Calculated properties

According to r²SCAN, a (110)-oriented surface of ruthenium rhodium aluminum silicide (RuRhAlSi) (space group F-43m, no. 216) (4.2 Å slab) has a surface energy of 2.0 J/m2.